r²SCAN with semicore states gives an O atom (bonded to 3 In and 1 Ga at 1.92 to 2.30 Å) in amorphous indium-gallium oxide (2:1 In:Ga) (defect-free quenched configuration #7) (remark: such values missed their lab check; a learned potential made the glass) a ¹⁷O quadrupolar coupling constant C_Q of 3.21 MHz.

TASK on r²SCAN geometries predicts that heavily doped GaP (F-43m) with 1.56% substitution of P by Te ([Te] = 3.9×10²⁰ cm⁻³) (periodic neutral impurities, r2SCAN lattice of the undoped host, spin-orbit coupling neglected) (remark: not checked against measurements) has a Fermi level relative to the conduction band minimum in the rigid-band model of the undoped host with the same number of electrons of 0.146 eV and a DOS(E_F) of the pristine host under equivalent rigid-band electron doping of 4.2e+21 per eV per cm³.